Simulation summary

MnPd4In (space group P2/m) / DFT-r2SCAN / G: 52 GPa / elastic modulus: 141 GPa
cubic nickel copper zinc nitride Ni6CuZnN2 (space group Pm-3m) / DFT-PBEsol / G: 67 GPa / elastic modulus: 183 GPa
monoclinic titanium molybdenum aluminum silicide TiMoAl2Si2 (space group C2) / DFT-r2SCAN / G: 99 GPa / elastic modulus: 246 GPa
KAgMgSiO4 (space group Pc) / DFT-r2SCAN / G: 31 GPa / elastic modulus: 81 GPa
trigonal tantalum nickel sulfide Ta2NiS6 (space group P-31m) / r2SCAN+rVV10 / G: 28 GPa / elastic modulus: 68 GPa
Mg4ON2 (space group R3m) / r2SCAN+rVV10 / G: 70 GPa / elastic modulus: 175 GPa
CsPd2AlGe (space group P4/nmm) / DFT-PBEsol / G: 7 GPa / elastic modulus: 16 GPa
monoclinic tantalum vanadium sulfide TaV4S8 (space group Cm) / DFT-r2SCAN / G: 43 GPa / elastic modulus: 99 GPa
orthorhombic N2TeZr2 (space group Immm) / DFT-r2SCAN / G: 51 GPa / elastic modulus: 134 GPa
orthorhombic barium silver indium selenide BaAgInSe3 (space group Cmcm) / r2SCAN+rVV10 / G: 11 GPa / elastic modulus: 31 GPa
hexagonal intermetallic K2Ag3Cd (space group P63/mmc) / r2SCAN+rVV10 / G: 12 GPa / elastic modulus: 33 GPa
monoclinic AgAu2NaO6Ti2 (space group C2/m) / DFT-r2SCAN / G: 47 GPa / elastic modulus: 125 GPa
orthorhombic Ge2N4PoTeZr12 (space group Pmm2) / DFT-r2SCAN / G: 80 GPa / elastic modulus: 202 GPa
PrNi4B (space group P6/mmm) / DFT-r2SCAN / G: 75 GPa / elastic modulus: 196 GPa
Ca20PbHgSn6As6Se18 (space group P-31m) / r2SCAN+rVV10 / G: 28 GPa / elastic modulus: 69 GPa
tetragonal dysprosium neptunium oxide Dy3NpO8 (space group I4/mmm) / DFT-r2SCAN / G: 83 GPa / elastic modulus: 220 GPa
orthorhombic magnesium rhodium germanide MgRh3Ge2 (space group Pnma) / DFT-r2SCAN / G: 45 GPa / elastic modulus: 120 GPa
CsRbZn8Sb2Te6O32 (space group P-1) / DFT-r2SCAN / G: 42 GPa / elastic modulus: 110 GPa
monoclinic cesium scandium hafnium sulfide CsSc10Hf4S24 (space group P2/m) / r2SCAN+rVV10 / G: 15 GPa / elastic modulus: 37 GPa
triclinic K2N2O5 (space group P-1) / DFT-r2SCAN / G: 7 GPa / elastic modulus: 19 GPa
orthorhombic ordered Ge0.5Si0.5O2 (space group C2221) / DFT-r2SCAN / G: 33 GPa / elastic modulus: 63 GPa
LiYF4 (space group I41/a) / DFT-r2SCAN / G: 34 GPa / elastic modulus: 90 GPa [observed: shear modulus = 32 GPa, Young's modulus = 76 GPa (laser rod material)]
orthorhombic lithium titanium nitride Li11Ti24N36 (space group Pmmm) / DFT-PBEsol / G: 152 GPa / elastic modulus: 371 GPa
SrSnGe (space group P3m1) / r2SCAN+rVV10 / G: 28 GPa / elastic modulus: 69 GPa